Computed values

| formula | space group | case | theory | result |
|---|---|---|---|---|
| GaAl2Sb3 | I-4m2 | -1% uniaxial strain along [001] | MACE-MPA-0 (machine-learned potential) | volume 29.8 Å³ per atom |
| Pb4SnSe5 | I4/mmm | +2.4% biaxial strain in the (001) plane, other dimensions held | DFT (PBEsol) | mean distance to the nearest neighbour 3.022 Å; shortest distance from Sn to its first shell of neighbours 2.986 Å; longest distance from Sn to its first shell of neighbours 3.108 Å |
| CuInAl | F-43m | - | SevenNet-0 (machine-learned potential) | bulk modulus 73 GPa |
| SiSn2GeO8 | Cmm2 | - | DFT (LDA) | volume 10.0 Å³ per atom |